| formula | system | functional | ⁶⁹Ga quadrupole coupling constant [MHz] | η_EFG | spin density integrated over the atom's Voronoi cell [electrons] | l = 1 component of the spin population in the atom's PAW sphere [electrons] | d-orbital spin population in the atom's PAW sphere [electrons] |
|---|---|---|---|---|---|---|---|
| gallium nitride (GaN) | interstitial Ir atom (Ir_i), charge 0, spin 1/2, about Cs symmetry, nucleus: Ga with 4 N at 1.88 to 1.96 Å, 3.63 Å from the atom with the most spin, mean of 2 alike | HSE06 | -10.4 | 0.61 | 0.007 | 0.001 | 0.004 |